crystal & symmetry & case & theory & remark & result \\
\hline
tetragonal (P42/nmc) ZrO2 with Gd on 6.25% of the cation sites, Sc on 6.25% of the cation sites and compensating vacancies on 3.12% of the O sites & - & stress-free, one quasi-random Zr28Gd2Sc2O62 cell & r²SCAN+rVV10 & - & cell volume per cation 33.65 Å3 \\
charge-compensated Gd-doped tetragonal HfO2 (P42/nmc) with Gd on 12.5% of cation sites and vacancies on 3.12% of O sites & - & clamped to the polar phase's (001) plane at 0% biaxial strain, in its own lowest orientation, one quasi-random Hf28Gd4O62 cell & r²SCAN+rVV10 & not checked against measurements; the tetragonal cell is distorted, and is tetragonal only on average & direction-averaged optical permittivity 4.61 \\
gaseous Ir(hfac)(chd) & - & chd: 1,3-cyclohexadiene, hfac: hexafluoroacetylacetonato & PBE0-D3(BJ) & - & Ir-L bond length (L bound through O) 2.036 angstrom; shortest Ir-C distance, centre to ligand 2.073 angstrom; longest iridium-carbon distance from centre to ligand 2.108 angstrom; IAO partial charge of the central Ir atom 0.68 e; Q_Bader of the central Ir 0.75 e \\
oxygen vacancy near the a-HfO2/a-InGaZnO4 interface & - & 1.4 Å into the amorphous InGaZnO4 from interface 1, at a site bonded to 1 Ga + 2 Zn & HSE06 & one site in one model; a metastable level; the glass itself may hold the carrier; includes a wider rearrangement of the stack; the carrier is trapped on other atoms nearby; not converged with the cell's size; this method missed its lab check & E(+1/0) − E_V, with E_V of amorphous InGaZnO4 2.62 eV; trap depth below the conduction band of amorphous InGaZnO4, +1/0 transition 0.00 eV; E(+1/0) − E_V, with E_V of amorphous HfO2 2.36 eV; trap depth below the conduction band of amorphous HfO2, +1/0 transition 3.19 eV \\
gaseous GeMe(NMe2)⁻ & - & doublet, anion of: (dimethylamido)(methyl)germanium & ωB97X-D3(BJ) & - & charge on the Ge atom from Hirshfeld population analysis (HPA) -0.30 e; q_Hirshfeld(CH₃) -0.29 e; Hirshfeld group charge q(NMe₂) -0.41 e; spin population (Hirshfeld) of the germanium atom 0.79; integrated Hirshfeld spin density on the methyl group 0.08; Hirshfeld spin population of the NMe2 group 0.13 \\
alpha-Ga2O3 & R-3c & La on Ga's site & HSE06 & - & r_min(La–O), charge state q = +3 2.21 angstrom; off-center displacement of La (charge state +3) 0.63 angstrom; r_min(La–O), charge state q = +1 2.19 angstrom; off-center displacement of La (charge state +1) 0.51 angstrom; r_min(La–O), charge state q = 0 2.18 angstrom; off-center displacement of La (charge state 0) 0.49 angstrom \\
trimethyl(pyrrolidino)silane adsorbed on bare Cu(111) & - & coverage 0.67 per nm², intact & r²SCAN+rVV10 & - & length of the shortest adsorbate-to-surface N-Cu bond 2.36 angstrom; maximum change in Si–N bond length upon adsorption 0.069 angstrom; maximum change in C–N bond length upon adsorption 0.042 angstrom; maximum change in C–H bond length upon adsorption 0.010 angstrom \\
inward diffusion of H at the Al/Ir-terminated IrAl(110) surface & - & 2.0 H atoms/nm², from its most stable site up to 2.15 Å deep to that 2.15 to 4.3 Å deep, no tunneling & RPBE + harmonic transition-state theory on rescaled rev-vdW-DF2 geometries and vibrations & not checked against measurements & decimal logarithm of the rate constant k in reciprocal seconds at 200 °C 4.8; decimal logarithm of the rate constant k in reciprocal seconds at 300 °C 6.3; decimal logarithm of the rate constant k in reciprocal seconds at 400 °C 7.3 \\
Cl adatom on Ir(111) already carrying 5.8 O atoms/nm² & - & 1.03 nm² cell & optB88-vdW//rev-vdW-DF2 & the same calculation in rev-vdW-DF2 missed its lab check on clean surfaces & adsorption energy E_ads (negative = bound) -2.92 eV; adsorption energy penalty vs. the clean surface (positive = weaker binding) 0.20 eV \\
amorphous SiO2 with 4.1 OH/nm² & - & reaction [C8H11O2Si]* + Ru(tmm)(CO)3 → [C8H11O2Si]Ru(tmm)(CO)2* + CO (Ru(tmm)(CO)3 = tricarbonyl(trimethylenemethane)ruthenium) at a full inhibitor layer of trimethoxy(phenyl)silane (bound by SiPh(OMe)3 + H* → SiC8H11O2* + CH4O; 2.1 per nm²), 1.45 nm² cell, gas at 10 Pa & transition-state theory on rev-vdW-DF2//r²SCAN+rVV10 & not checked against measurements; an unconfirmed saddle; one patch of a glass that a learned potential made; the slab has a lower form; with estimated vibrations & Arrhenius activation energy for reaction from the adsorbed state (250 °C) 1.78 eV; lg(k/s⁻¹) for the reaction starting from the adsorbed state, 250 °C -5.2; log10 of the reverse rate constant in s⁻¹ at 250 °C 10.7; lg of the reactive collision probability at the surface at 250 °C -18.2 \\
clean Ru(0001) surface after uptake of 1.3 Cl atoms/nm² & - & 0.76 nm² cell & r²SCAN+rVV10 & - & number of broken back bonds per cell 0.0 \\
amorphous Al2O3 with 7.2 OH/nm² & - & reaction O-H* + Ru(cymene)(chd) → O-Ru(chd)(cymene·H)* (Ru(cymene)(chd) = (1,3-cyclohexadiene)(p-cymene)ruthenium), 1.11 nm² cell, gas at 10 Pa & transition-state theory on rev-vdW-DF2//r²SCAN+rVV10 & this method missed its lab check on sticking probabilities; a lower path may exist; an approximate top, which may be no true saddle; crowded by its periodic images; includes a surface proton's move; one patch of a glass that a learned potential made; the product can fall back, so it assumes a further step that takes 1 s; the slab has a lower form & log10 of the net rate per site in s⁻¹ at 150 °C, ignoring competing reactions -17.9; log10 of the net rate per site in s⁻¹ at 250 °C, ignoring competing reactions -17.5; log10 of the net rate per site in s⁻¹ at 350 °C, ignoring competing reactions -17.3; log10 of the net rate per site in s⁻¹ at 450 °C, ignoring competing reactions -17.1 \\